PbZrO3 (Pbam) (+3% biaxial strain in the (001) plane) was studied in r²SCAN+rVV10, where its computed energy gap equals 3.2 eV.
Within DFT (PBEsol), Sn₂CdPbSe₄ (I4/mmm) is found to have an electronic density of states near the Fermi level (within about 0.2 eV) of 0.083 states/eV per atom.
Within DFT (PBEsol), Pd3Bi2Se2 (C2/m) (-1.5% uniaxial strain along [001]) is found to have an electronic density of states near the Fermi level (within about 0.4 eV) of 0.339 states/eV per atom, an energy relative to the unstrained structure of 0.743 meV per atom and a uniaxial tensile stress (negative in compression) of -0.708 GPa.
Within GW (G0W0@HSE06), Mg₃BN₃ (P4/mmm) (+0.5% uniaxial strain along [001]) is found to have a computed energy gap of 2.1 eV.